Compound	System	Functional	Remark	Result
reaction Cu(Me-amd)* → Cu(CH3NC(CH3)NCH2)* + H* on Al-terminated θ-CuAl2(001) precovered with 6.2 C2H5 per nm²	1.46 nm² cell, Me-amd: N,N'-dimethylacetamidinate	harmonic transition-state theory on r2SCAN+rVV10//rev-vdW-DF2	the same calculation in rev-vdW-DF2 missed its lab check on clean surfaces' barriers; the surface itself rearranges; the layer rearranges into a higher form than its reference, and a lower one may exist; the layer has a lower arrangement that the search missed; may be too fast, as any rise to the separated fragments isn't counted	log10(k<sub>1</sub>/s⁻¹), forward step, T = 200 °C -2.4; log10(k<sub>1</sub>/s⁻¹), forward step, T = 300 °C 0.2; log10(k<sub>1</sub>/s⁻¹), forward step, T = 400 °C 2.1
surface reaction CH<sub>3</sub>CH(CH<sub>3</sub>)OH_ads → CH<sub>3</sub>CH(CH<sub>2</sub>)OH_ads + H_ads on Ru(0001) with 11.8 × 10¹⁴ cm⁻² of preadsorbed F	simulation cell of 1.02 nm² in the surface plane	harmonic transition-state theory on rev-vdW-DF2	this method missed its lab check on clean surfaces' barriers; the barrier may be too high, as the path starts above the reactants' lowest state; may be too fast, as any rise to the separated fragments isn't counted	log10(k<sub>1</sub>/s⁻¹), forward step, T = 200 °C -1.7; log10(k<sub>1</sub>/s⁻¹), forward step, T = 300 °C 0.7; log10(k<sub>1</sub>/s⁻¹), forward step, T = 400 °C 2.4
H-transfer step from adsorbed CCOH to the Ir(100) surface, CCOH* → CCO* + H*	-	harmonic transition-state theory on RPBE//rev-vdW-DF2	-	log10(k<sub>1</sub>/s⁻¹), forward step, T = 200 °C 2.7; log10(k<sub>1</sub>/s⁻¹), forward step, T = 300 °C 4.6; log10(k<sub>1</sub>/s⁻¹), forward step, T = 400 °C 5.9; log10 of the reverse rate constant in s⁻¹ at 300 °C, per site at unit coverages -1.9
reaction Co(iPr-dad)2* → Co(CH3CH(CH3)NCHCNCH(CH3)CH3)(iPr-dad)* + H* on Si-terminated CoSi2(111) precovered with 4.0 I per nm²	1.49 nm² cell, iPr-dad: 1,4-diisopropyl-1,4-diazabutadiene	harmonic transition-state theory on rev-vdW-DF2	this method missed its lab check on clean surfaces' barriers; may be too fast, as any rise to the separated fragments isn't counted	log10(k<sub>1</sub>/s⁻¹), forward step, T = 200 °C 3.8; log10(k<sub>1</sub>/s⁻¹), forward step, T = 300 °C 5.4; log10(k<sub>1</sub>/s⁻¹), forward step, T = 400 °C 6.5; decadic logarithm of the reactive sticking coefficient at 300 °C in the absence of blocking by the layer -5.4